formula  space group  system  functional  result
MoN  P63/mmc  -  DFT-HSE06  N(E) within ~0.4 eV of E$_{F}$ 0.311 states/eV per atom
Ca3Zn8In3  C2/m  neutral In vacancy (8-fold site), 28-atom cell  r2SCAN+SOC  N(E) within ~0.4 eV of E$_{F}$ 0.418 states/eV per atom
Sr2Zn3SnGe4  P-4m2  neutral Ge-on-Zn antisite (5-fold site), 30-atom cell  DFT-r2SCAN  N(E) within ~0.4 eV of E$_{F}$ 0.246 states/eV per atom
1T-platinum(IV) selenide  -  Fe incorporated on the Pt sublattice (FePt), 1 of 9 replaced  r2SCAN+rVV10+SOC  N(E) within ~0.4 eV of E$_{F}$ 0.210 states/eV per atom; net spin magnetisation per cell 0.964 μB; maximum local spin moment 1.239 μB; maximum on-site orbital magnetic moment (absolute value) 0.032 μB